DFT results

C6H14O (space group C2/m); r2SCAN+rVV10; average QTAIM charge of C: 0.16 e; average QTAIM charge of H: 0.01 e; average QTAIM charge of O: -1.12 e
Ta6AlGe (space group #200); r2SCAN; average QTAIM charge of Ta: 0.15 e; average QTAIM charge of Al: 0.28 e; average QTAIM charge of Ge: -1.19 e
YScO2Te (space group #11); r2SCAN; average QTAIM charge of Y: 2.12 e; average QTAIM charge of Sc: 2.01 e; average QTAIM charge of O: -1.40 e; average QTAIM charge of Te: -1.32 e
GdPtSn (space group P-62m); r2SCAN; average QTAIM charge of Gd: 1.61 e; average QTAIM charge of Pt: -1.67 e; average QTAIM charge of Sn: 0.06 e
CaRhTeO6 (space group #163); r2SCAN; average QTAIM charge of Ca: 1.68 e; average QTAIM charge of Rh: 1.66 e; average QTAIM charge of Te: 3.36 e; average QTAIM charge of O: -1.12 e
Sr-fresnoite (Sr2TiSi2O8); r2SCAN; average QTAIM charge of Sr: 1.70 e; average QTAIM charge of Ti: 2.29 e; average QTAIM charge of Si: 3.31 e; average QTAIM charge of O: -1.54 e
TiCu2Au (space group F-43m); r2SCAN; average QTAIM charge of Ti: 1.53 e; average QTAIM charge of Cu: -0.16 e; average QTAIM charge of Au: -1.21 e
Ti2Nb2Mo3 (space group C2/m); r2SCAN; average QTAIM charge of Ti: 1.10 e; average QTAIM charge of Nb: 0.17 e; average QTAIM charge of Mo: -0.85 e
YRh2Al3 (space group #191); r2SCAN; average QTAIM charge of Y: 1.69 e; average QTAIM charge of Rh: -2.91 e; average QTAIM charge of Al: 1.38 e
RbCaLaBr6 (space group #163); r2SCAN+rVV10; average QTAIM charge of Rb: 0.87 e; average QTAIM charge of Ca: 1.56 e; average QTAIM charge of La: 2.03 e; average QTAIM charge of Br: -0.74 e
Ca2IrAl3 (space group #166); r2SCAN; average QTAIM charge of Ca: 1.30 e; average QTAIM charge of Ir: -3.12 e; average QTAIM charge of Al: 0.18 e
Ca3Mg2In2 (space group #71); r2SCAN; average QTAIM charge of Ca: 1.29 e; average QTAIM charge of In: -2.33 e
Ca8B3N8 (space group C2/m); r2SCAN; average QTAIM charge of Ca: 1.40 e; average QTAIM charge of B: 2.06 e; average QTAIM charge of N: -2.18 e
Zr4InC2As (space group #187); r2SCAN; average QTAIM charge of Zr: 1.70 e; average QTAIM charge of In: -0.97 e; average QTAIM charge of C: -2.21 e; average QTAIM charge of As: -1.41 e
Ir2FeAl (space group #225); r2SCAN; average QTAIM charge of Ir: -1.56 e; average QTAIM charge of Fe: 0.88 e; average QTAIM charge of Al: 2.23 e
La6Ge2SbTe3 (space group C2/m); r2SCAN+rVV10; average QTAIM charge of La: 1.57 e; average QTAIM charge of Ge: -1.90 e; average QTAIM charge of Sb: -1.64 e; average QTAIM charge of Te: -1.33 e
SrCuO2 (space group #63); r2SCAN; average QTAIM charge of Sr: 1.57 e; average QTAIM charge of Cu: 1.01 e; average QTAIM charge of O: -1.29 e
Pb2Zr3S8 (space group #12); r2SCAN+rVV10; average QTAIM charge of Pb: 1.19 e; average QTAIM charge of Zr: 2.20 e; average QTAIM charge of S: -1.12 e
Ca4GeBr4 (space group C2/m); r2SCAN+rVV10; average QTAIM charge of Ca: 1.45 e; average QTAIM charge of Ge: -2.39 e; average QTAIM charge of Br: -0.85 e
Ba2Pd6AgSb (space group #12); r2SCAN; average QTAIM charge of Ba: 1.34 e; average QTAIM charge of Pd: -0.45 e; average QTAIM charge of Ag: -0.22 e; average QTAIM charge of Sb: 0.27 e
NdAgP4O12 (space group P21/c); r2SCAN; average QTAIM charge of Ag: 0.76 e; average QTAIM charge of Nd: 2.42 e; average QTAIM charge of P: 3.88 e; average QTAIM charge of O: -1.56 e
RbCrSnO4 (space group #6); r2SCAN+U; average QTAIM charge of Rb: 0.87 e; average QTAIM charge of Cr: 1.84 e; average QTAIM charge of Sn: 2.49 e; average QTAIM charge of O: -1.30 e
CaGe2F6 (space group C2/c); r2SCAN; average QTAIM charge of Ca: 1.72 e; average QTAIM charge of Ge: 1.48 e; average QTAIM charge of F: -0.78 e
ScZrPtCu (space group #216); r2SCAN; average QTAIM charge of Sc: 1.62 e; average QTAIM charge of Zr: 1.58 e; average QTAIM charge of Pt: -2.29 e; average QTAIM charge of Cu: -0.91 e